Simulation summary

When GaAl2Te3 (space group C2/m) is calculated with r2SCAN+rVV10, the atomic volume is 31.1 Å^3/atom.
When Y4Bi3Te (space group I4/mmm, No. 139) is calculated with r2SCAN+rVV10, the smallest unscreened plasma frequency for any polarisation direction is 3.30 eV, the free-carrier plasma frequency along the direction where it is highest is 3.38 eV, the unscreened plasma frequency along a is 3.38 eV, the plasma energy along the b direction is 3.38 eV, the plasma energy along the c direction is 3.30 eV and the rms Fermi velocity is 7.20 10⁵ m/s.
When Sc2InS4 (space group Fd-3m, No. 227) is calculated with r2SCAN with the coupling to phonons, the electronic heat capacity coefficient calculated with r2SCAN, after any correction for spin-orbit interaction is 13.52 mJ/(mol K²).
When ordered Cd0.5Zn0.5Sb (space group P2_12_12_1, No. 19) is calculated with DFT-r2SCAN, the atomic volume is 26.9 Å^3/atom.